{"formula": "Ba2SrSi", "sg": "I-4, tetragonal", "xc": "r2SCAN meta-GGA", "volumetric mass density [g/cm^3]": 3.92, "cohesive energy [eV per atom]": 2.88, "DOS at E_F [per eV per atom]": 0.338}
{"formula": "RbHTe", "sg": "Pmc2_1, orthorhombic", "xc": "DD-RSH-CAM with spin-orbit coupling", "calculated minimum direct energy gap less the fundamental gap with the dielectric-dependent range-separated hybrid DD-RSH-CAM [eV]": 0.00}
{"formula": "Sr2ThS3", "sg": "P-3m1, trigonal", "xc": "GGA-PBEsol", "volumetric mass density [g/cm^3]": 5.63, "DOS at E_F [per eV per atom]": 0.34}
{"formula": "Sc2TcBe", "sg": "Fm-3m", "xc": "r2SCAN meta-GGA", "volume per atom [Å^3/atom]": 16.5}
{"formula": "O-form P2O5", "xc": "r2SCAN meta-GGA", "minimum principal piezoelectric strain coefficient for a field along the polar axis [pC/N]": -2.6, "maximum shear piezoelectric coefficient [pC/N]": 36.4, "max. thickness-shear k² [%]": 18.2}
{"formula": "Hf3Pb", "sg": "I4/mmm, tetragonal", "xc": "phonons alone in r2SCAN, at 300 K", "electron λ_mfp(300 K) [nm]": 4.4}
{"formula": "SnSe", "sg": "Pnma, orthorhombic", "xc": "HSE06+D3", "calculated smallest direct band-gap energy E_g,dir [eV]": 0.74, "volumetric mass density [g/cm^3]": 6.53, "energy relative to competing phases [meV per atom]": -118, "experimental value": "smallest direct gap 1.3 eV (bulk), density 6.18 g/cm³ (orthorhombic)"}
{"formula": "M'-LuTaO4", "sg": "P2/c, monoclinic", "xc": "r2SCAN+rVV10", "volumetric mass density [g/cm^3]": 9.91, "energy relative to competing phases [meV per atom]": -70, "cohesive energy [eV per atom]": 7.64, "experimental value": "LuTaO4 (phase not stated): density 9.75 g/cm³"}
{"formula": "Na2ZnPb", "sg": "Cmcm", "xc": "r2SCAN with spin-orbit coupling", "signed inversion gap at the r2SCAN level (positive if normal, negative if inverted) [eV]": -0.01}
{"formula": "Li3Rh", "sg": "P-3m1, trigonal", "xc": "r2SCAN+D4, from the Fermi surface", "mean plasma frequency [eV]": 4.84}
{"formula": "Ti2PTe2", "sg": "R-3m, rhombohedral", "xc": "r2SCAN meta-GGA", "width of the spectral range with hyperbolic behavior [eV]": 0.00, "chroma": 5, "L* value": 73, "colour coordinate a*": 2, "CIE 1976 colour parameter b*": -4, "minimum plasma frequency over polarization directions [eV]": 1.20}
{"formula": "TlCrSe2", "sg": "P-3m1, trigonal", "xc": "r2SCAN+rVV10", "formation energy [eV per atom]": -0.72}